Computed values

At the r²SCAN+rVV10 level, rhombohedral lithium thioantimonite [R3c, #161] shows a density of 2.90 g/cm³, an energy above competing phases of 17 meV/atom and a cohesive energy of 3.50 eV/atom.
According to r²SCAN+rVV10, monoclinic HgBO2 [P21/c, #14] has a density of 7.16 g/cm³ and a cohesive energy of 4.91 eV/atom.
At the r²SCAN level, tetragonal Ta2ReNi2 [I4/mmm, #139] shows a density of 15.53 g/cm³, an energy above competing phases of 21 meV/atom, a cohesive energy of 6.93 eV/atom and a states at Fermi level of 0.42 per eV per atom.
At the r²SCAN+rVV10 level, monoclinic BaHPO4·H2O [P21, #4] shows a density of 3.45 g/cm³ and a cohesive energy of 4.86 eV/atom.
At the r²SCAN level, NaScGe2O6 [Pmc21] (no spin) shows a density of 5.29 g/cm³ and a cohesive energy of 5.31 eV/atom.
At the r²SCAN level, orthorhombic WRuB [Pnma, #62] (NSP calculation) shows a density of 13.99 g/cm³, a cohesive energy of 7.04 eV/atom and a states at Fermi level of 0.34 per eV per atom.
According to r²SCAN+U, hexagonal Mg2Cr3O8 [P63mc, #186] has a density of 4.09 g/cm³ and an energy above competing phases of 72 meV/atom.
At the GGA-PBE level, stannite-type copper cadmium tin selenide shows a density of 5.51 g/cm³, an energy above competing phases of 8 meV/atom, a cohesive energy of 3.05 eV/atom and a states at Fermi level of 0.01 per eV per atom. In the lab, it shows a density of 5.778 g/cm³ (stannite, 300 K, X-ray).